{"compound": "monoclinic PtCoNi2Ge4", "space_group": "Pm, monoclinic", "method": "LAK", "remark": "doubtful: it includes the strain energy of another functional's geometry", "energy of mixing from PtNi3Ge4 and PtCo3Ge4 in the Pm structure [meV/atom]": -13.87}